Simulation summary

Compound & Space group & Theory & Calculated bandgap difference (lowest direct − fundamental, DD-RSH-CAM) [eV] \\
\hline
Ba3In2P4 & Pnnm & DD-RSH-CAM with spin-orbit coupling & 0.00 \\
LiBaSb & P63/mmc & DD-RSH-CAM with spin-orbit coupling & 0.19 \\
Na2SrSe2 & P-3m1 & DD-RSH-CAM with spin-orbit coupling & 0.00 \\
SnAs2O7 & C2 & DD-RSH-CAM with spin-orbit coupling & 0.00 \\